DFT results

Ag3CoF6 (Immm) | r2SCAN+U | convex hull distance ΔE_hull: 92 meV per atom | ρ: 5.89 g/cm3
C12H14N2O2S (P21) | r2SCAN+rVV10 | convex hull distance ΔE_hull: 193 meV per atom | E_coh: 4.80 eV per atom | ρ: 1.51 g/cm3